Within r²SCAN, an O atom (bonded to 2 Ga and 1 Zn at 1.82 to 2.07 Å) in amorphous InGaZnO4 of low density (5.24 g/cm³) (defect-free, quenched sample 4) (remark: such values missed their lab check; a learned potential made the glass) is found to have a ¹⁷O C_Q of 3.54 MHz and a quadrupolar asymmetry of 0.69.